Simulation summary

Q: What does DD-PBE0 give for Ba3SeTe2 in P-3m1 (on the lattice of Pb3SeTe2)?
A: The computed band gap is 1.72 eV.

Task: estimate the HSE06 hybrid DFT result for Li2CdI4 in C2/m.
Answer: computed band gap 3.28 eV

Q: What does r2SCAN meta-GGA give for MoRuNi2 in I4/mmm?
A: The computed band gap is 0.00 eV.

Task: estimate the rVV10 result for Zn7S3Te4 in Imm2.
Answer: computed band gap 0.44 eV

Task: estimate the HSE06 hybrid DFT result for ZrS2 in P21/c.
Answer: computed band gap 1.49 eV
Measurements on ZrS2 (P-3m1) find a band gap of 1.82 eV.

Q: What does HSE06 hybrid DFT give for Ga3B2P5 in R3m (on the lattice of Ga3B2As5)?
A: The computed band gap is 1.36 eV.

Q: What does AM05 give for TaMoCo6 in P-6m2 (on the lattice of TaMoRh6) (remark: doubtful)?
A: The computed band gap is 0.00 eV.

Task: estimate the HSEsol result for Ir2PdZn3 in P4/mmm.
Answer: computed band gap 0.00 eV